{"formula": "GeSi3Te4", "sg": "Pm-3m", "xc": "r²SCAN+rVV10", "shear modulus [GPa]": 46, "E [GPa]": 107}
{"formula": "Al3Co2La3", "sg": "Cmcm", "xc": "DFT (r2SCAN)", "shear modulus [GPa]": 25, "E [GPa]": 66}
{"formula": "PbTb5Te4", "sg": "I4/m", "xc": "r²SCAN+rVV10", "shear modulus [GPa]": 34, "E [GPa]": 88}
{"formula": "GaMgAgTe3", "sg": "I-42d", "xc": "r²SCAN+rVV10", "shear modulus [GPa]": 15, "E [GPa]": 41}
{"formula": "ScBa5O6", "sg": "C2/m", "xc": "DFT (r2SCAN)", "shear modulus [GPa]": 42, "E [GPa]": 108}
{"formula": "W2CoYO8", "sg": "P-1", "xc": "r²SCAN+U", "shear modulus [GPa]": 70, "E [GPa]": 183}
{"formula": "Ti2PdPb27O33", "sg": "P1", "xc": "r²SCAN+rVV10", "shear modulus [GPa]": 20, "E [GPa]": 50}
{"formula": "AgLiCl4", "sg": "C2/c", "xc": "r²SCAN+D4", "shear modulus [GPa]": 9, "E [GPa]": 22}